PET-MAD run on NiB (space group #63), temperature: 1600 finished: difference between the largest and the smallest expansion along the cell's axes, from 300 K to 1600 K, in dynamics under a universal potential = 0.4 10⁻⁶/K